First-principles data

amorphous SiO2 with 4.1 OH per nm², RuO4 adsorbed on a full inhibitor layer of 2,2,6,6-tetramethyl-3,5-heptanedione (enol) (bound by Hthd + OH* → C11H19O2* + H2O; 1.4 per nm²), 1.45 nm² cell by optB88-vdW//r²SCAN+rVV10 (remark: not checked against measurements; one patch of a glass that a learned potential made; the reference layer relaxed to a lower form; the slab has a lower form) -> molecular adsorption energy (negative if bound) -0.54 eV
W(110) (clean surface), tetrakis(dimethylamido)hafnium adsorbed on a full inhibitor layer of methanesulfonic acid (bound by MeSO3H → CH3SO3* + ½ H2; 6.1 per nm²), 1.48 nm² surface unit cell by rev-vdW-DF2//r²SCAN+rVV10 (remark: not checked against measurements) -> molecular adsorption energy (negative if bound) -0.65 eV
amorphous Al2O3 with 7.2 OH per 100 Å² of surface, Mo(CO)6 adsorbed on a full inhibitor layer of ethanol (bound by EtOH + OH* → C2H5O* + H2O; 5.4 per nm²), less one molecule per cell,, 1.11 nm² surface unit cell by rev-vdW-DF2//r²SCAN+rVV10 (remark: not checked against measurements; one patch of a glass that a learned potential made; the slab has a lower form) -> molecular adsorption energy (negative if bound) -0.66 eV
Ru(0001) (clean surface), (cyclopentadienyl)trimethoxohafnium adsorbed on a full inhibitor layer of aniline (bound by aniline → C6H6N* + ½ H2; 1.9 per nm²), less one molecule per cell,, 1.57 nm² surface unit cell by r²SCAN+rVV10 (remark: not checked against measurements) -> molecular adsorption energy (negative if bound) -1.94 eV
amorphous Si3N4 surface with 4.3 NH2 nm⁻² and 4.3 NH nm⁻², H2 adsorbed on a full inhibitor layer of CF3COOH (bound by CF3COOH + NH2* → C2O2F3* + NH3; 3.4 per nm²), 1.16 nm² surface unit cell by optB88-vdW//r²SCAN+rVV10 (remark: r2SCAN+rVV10 missed its lab check on layers' densities and losses; one patch of a glass that a learned potential made; the slab has a lower form) -> molecular adsorption energy (negative if bound) -0.16 eV
pristine (100) surface of TiN, MoO2Cl2 adsorbed on a full inhibitor layer of trimethoxy(phenyl)silane (bound by SiPh(OMe)3 → SiC8H11O2* + CH3O*; 1.1 per nm²), 1.78 nm² surface unit cell by optB88-vdW//r²SCAN+rVV10 (remark: not checked against measurements; its electronic state is in doubt) -> molecular adsorption energy (negative if bound) -4.75 eV
Mo(110) (clean surface), tris(dimethylamino)(methyl)silane adsorbed, 1.12 nm² surface unit cell by rev-vdW-DF2//r²SCAN+rVV10 (remark: this method missed its lab check on desorption) -> molecular adsorption energy (negative if bound) -1.45 eV
wurtzite CoO(0001) with 5.7 bridging OH per nm² (a model of native cobalt oxide), H2O adsorbed on a full inhibitor layer of acetylacetone (enol) (bound by Hacac + OH* → C5H7O2* + H2O; 2.8 per nm²), 1.40 nm² surface unit cell by rev-vdW-DF2//r²SCAN+rVV10 (remark: r2SCAN+rVV10 missed its lab check on layers' densities and losses; includes a rearrangement of the surface; this method nearly closes the oxide's gap) -> molecular adsorption energy (negative if bound) -1.07 eV
bare Cu(111), tetrakis(dimethylamido)hafnium adsorbed on a full inhibitor layer of butanethiol (bound by BuSH → C4H9S* + ½ H2; 6.1 per nm²), less one molecule per cell,, 1.48 nm² cell by rev-vdW-DF2//r²SCAN+rVV10 (remark: not checked against measurements) -> molecular adsorption energy (negative if bound) -0.59 eV
amorphous HfO2 with 6.7 OH per 100 Å² of surface, imidazole adsorbed, 1.19 nm² surface unit cell by optB88-vdW//r²SCAN+rVV10 (remark: not checked against measurements; one patch of a glass that a learned potential made) -> molecular adsorption energy (negative if bound) -1.53 eV